First-principles data

Substitutional N on the O site in tungsten oxide WO3 in P21/c, #14 (4e Wyckoff site, 2 W neighbours, mean distance 1.97 Å) was studied in HSE06, where its nearest-neighbor N-W distance (charge state -1) equals 1.70 Å and its off-center distance of the N dopant, charge state -1 equals 0.07 Å.